La5Si3O (space group I4/mcm, #140)
functional: r2SCAN, with independent particles
extinction coefficient κ of the film at a wavelength of 365 nm: 2.24
thin-film refractive index (n) at λ = 365 nm: 2.19

Sc4NiRh intermetallic (space group I422, #97)
functional: r2SCAN, with independent particles
extinction coefficient κ of the film at a wavelength of 365 nm: 2.40
thin-film refractive index (n) at λ = 365 nm: 2.50

hcp Mg (space group P63/mmc)
functional: r2SCAN, with independent particles
extinction coefficient κ of the film at a wavelength of 365 nm: 3.19
thin-film refractive index (n) at λ = 365 nm: 0.23

thorium cobalt boride (Th2Co6B) (space group Fm-3m, #225)
functional: r2SCAN, with independent particles
extinction coefficient κ of the film at a wavelength of 365 nm: 3.28
thin-film refractive index (n) at λ = 365 nm: 3.54

Cu2ZnGeTe3S (space group Cm, #8)
functional: r2SCAN+rVV10, with independent particles
extinction coefficient κ of the film at a wavelength of 365 nm: 1.37
thin-film refractive index (n) at λ = 365 nm: 3.37

scandium zinc germanide (ScZn2Ge) (space group P4/mmm, #123)
functional: r2SCAN, with independent particles
extinction coefficient κ of the film at a wavelength of 365 nm: 2.82
thin-film refractive index (n) at λ = 365 nm: 1.89

InBi (indium bismuthide) (space group F-43m, #216)
functional: r2SCAN+rVV10, with independent particles
extinction coefficient κ of the film at a wavelength of 365 nm: 3.07
thin-film refractive index (n) at λ = 365 nm: 3.61

lutetium tungsten oxide (LuWO4) (space group P2/c, #13)
functional: r2SCAN+U with the gap of HSE06, with independent particles
extinction coefficient κ of the film at a wavelength of 365 nm: 0.12
thin-film refractive index (n) at λ = 365 nm: 2.39

Sc6SbSe4 (space group Cmcm, #63)
functional: r2SCAN, with independent particles
extinction coefficient κ of the film at a wavelength of 365 nm: 1.30
thin-film refractive index (n) at λ = 365 nm: 2.36

NpPd3 intermetallic (space group Pm-3m, #221)
functional: r2SCAN, with independent particles
extinction coefficient κ of the film at a wavelength of 365 nm: 3.33
thin-film refractive index (n) at λ = 365 nm: 3.30

Sc3Se4 (space group Cmmm)
functional: r2SCAN, with independent particles
extinction coefficient κ of the film at a wavelength of 365 nm: 1.20
thin-film refractive index (n) at λ = 365 nm: 2.62

SrPd2Zn9 intermetallic (space group I4_1/amd, #141)
functional: r2SCAN, with independent particles
extinction coefficient κ of the film at a wavelength of 365 nm: 2.81
thin-film refractive index (n) at λ = 365 nm: 1.57